Simulation summary

Cd1 Hg3 Te6 Zn2 in P3m1, neutral vacant mercury site (site 1 of 3), 36-atom cell, μ_i = μ_i(pure element) by MACE-MPA-0 (machine-learned potential) -> formation energy 0.91 eV
BaClBr in P4/nmm, (100) surface, 4.9 Å film by PBE0@PBE -> valence band maximum below the vacuum level 8.69 eV
(0001) Ba1 Pb3 surface in R-3m, 5.7 Å thick by DFT-LDA -> mean NN distance 3.268 angstrom, z_max − z_min of the slab's atomic positions 3.547 angstrom, minimum interatomic distance 3.144 angstrom
(110) Bi1 Ga2 Sb1 surface in I-42d, 4.5 Å thick by GGA-PBE -> E_vac − E_CBM 3.83 eV
HAlO2 in Cmc21, neutral Al vacancy, 32-atom cell, from the pure elements by r2SCAN+D4 (remark: doubtful: it includes the strain energy of another functional's geometry) -> formation energy 13.63 eV
As1 Mg3 Sb1 in C2/m by GGA-PBE -> mean Sb–neighbor distance (7 nearest neighbors) 2.925 angstrom, mean As–neighbor distance (7 nearest neighbors) 2.850 angstrom
(11-20) Al1 Co2 surface in P-3m1, 5.9 Å thick by GGA-PBEsol -> magnetization M 0.72 μB per atom
VTaC2 in R-3m, (11-20) surface, 6.2 Å film by PET-MAD-S 1.6 (machine-learned potential) -> specific surface energy 3.47 J/m^2